Simulation summary

monoclinic HfO2 [P21/c], P on Hf's site, net spin 1 μB at charge 0 and 0 μB at charge -1; DD-r2SCAN + one-dimensional multiphonon theory with HSE06 coupling (remark: one charge is never the lowest (negative U); such values missed their lab check badly, and real capture can be far faster); electron capture cross section by direct multiphonon emission at room temperature for the defect in charge state 0: 1.6e-20 cm²
beta-silicon nitride, vacancy–vacancy defect pair (V$_{\mathrm{N}}$–V$_{\mathrm{Si}}$), N site with Si coordination number 3 and average bond distance 1.73 Å, supercell moment 0 μB for charge -1, 1 μB for charge -2, metastable atomic arrangement for charge -1; HISS + one-dimensional multiphonon theory with HSE06 coupling (remark: one charge is never the lowest (negative U); from an extrapolated curve; near or past the s-wave limit, so it only shows fast capture; such values missed their lab check badly, and real capture can be far faster); direct nonradiative multiphonon hole capture cross section at room temperature, initial charge state -2: 3.5e-16 cm²
4H-silicon carbide, As–vacancy defect pair (As$_{\mathrm{Si}}$–V$_{\mathrm{C}}$), at the h site of Si and the k site of C, spin moment 0 μB in charge state +3 and 1 μB in charge state +2; HSE06 + one-dimensional multiphonon theory (remark: the pair isn't bound at some charges; the repulsion is overstated; such values missed their lab check badly, and real capture can be far faster); direct nonradiative multiphonon hole capture cross section at room temperature, initial charge state +2: 1.7e-19 cm²; direct nonradiative multiphonon hole capture cross section at T = 150 K, initial charge state +2: 5.6e-21 cm²; direct nonradiative multiphonon hole capture cross section at T = 450 K, initial charge state +2: 8.5e-19 cm²; nonradiative hole capture coefficient at room temperature, direct multiphonon emission, for a centre initially in charge state +2: 1.6e-12 cm³/s; E$_a$ of the hole-capture cross-section σ$_p$(T) around 300 K (initial charge state q = +2): 0.11 eV
gallium nitride, substitutional Si impurity at the N site, total spin moment of 1 μB in the +2 charge state and 2 μB in the +1 charge state, with a metastable structure in the +1 charge state; r2SCAN + one-dimensional multiphonon theory with HSE06 coupling (remark: it has rearranged away from the named sites; one charge is never the lowest (negative U); the same atoms are lower as another defect; a lower electronic state was found; such values missed their lab check badly, and real capture can be far faster); electron capture cross section by direct multiphonon emission at room temperature for the defect in charge state +2: 5.1e-14 cm²
silicon, Pt–Na defect pair (Pt$_{\mathrm{Si}}$–Na$_{\mathrm{i}}$), overall spin moment 1 μB when the defect charge is +2, 0 μB when it is +1; HISS + one-dimensional multiphonon theory with HSE06 coupling (remark: the spin is unsure; the pair isn't bound at some charges; the carrier changes its orbital on the way; such values missed their lab check badly, and real capture can be far faster); direct nonradiative multiphonon hole capture cross section at room temperature, initial charge state +1: 4.6e-16 cm²
IGZO [P2/m, no. 10], substitutional Tc impurity at the Ga site, cation-ordered cell, M = 1 μB at charge +3, M = 2 μB at charge +2; r2SCAN + one-dimensional multiphonon theory with HSE06 coupling (remark: one charge would lose its carrier to a band; from an extrapolated curve; other routes probably dominate; such values missed their lab check badly, and real capture can be far faster); electron capture cross section by direct multiphonon emission at room temperature for the defect in charge state +3: 2.8e-19 cm²